DFT results

When a surface O atom (bonded to 3 Zr, and to Hf of the adsorbate; 1.2 Å below the adsorbate-free surface's top heavy atom) beside the adsorbed product of the step O-HfCl3* + H2O → O-HfCl2(OH)* + HCl (earlier: HfCl4 binds at O-H and loses Cl as HCl) on hydroxylated (-111) surface of monoclinic ZrO2 with 4.5 bridging OH groups per nm² (coverage 0.75 × 10¹⁴ cm⁻²) is calculated with r2SCAN+rVV10 (remark: the product may have lower forms), the shortest bond length O-Zr is 2.20 Å, the longest bond length O-Zr is 2.31 Å and the bond length O-Hf (to the adsorbate) is 2.15 Å.